Calculated properties

At the r2SCAN+rVV10 level, Cr(CO)6(ads) on clean Cu(111) (coverage 1.14 per nm², intact) (remark: at best metastable, as a reacted form is lower in r2SCAN+rVV10) shows a shortest non-bonded adsorbate O to surface Cu distance of 2.99 Å.